Computed values

cubic K2BiIO6 [Fm-3m, cubic] by DFT-PBEsol (remark: doubtful: two programs disagree under PBEsol) → hole mass (harmonic mean over directions) 0.665 m_e
triclinic Cu4Zn2Ge2Se5S3 [P1, triclinic] by DFT-r2SCAN → hole mass (harmonic mean over directions) 0.306 m_e, highest zone-centre vibration of the computed cell 353.1 cm⁻¹
rhombohedral CsMgZnBO3Br2 [R3, rhombohedral] by DFT-PBEsol (remark: doubtful) → hole mass (harmonic mean over directions) 2.302 m_e
rhombohedral Pb5S2Se2Te [R3m, rhombohedral] by HLE16 → hole mass (harmonic mean over directions) 0.262 m_e